Computed values

Calculations on GeO4Si (No. 187) (at the lattice parameters of HfSiO4) with HSE06 yield a calculated band gap Eg of 3.2 eV. Calculations on Ag3Co3Sn2 (No. 99) (10 GPa) with PBE yield a calculated band gap Eg of 0.0 eV.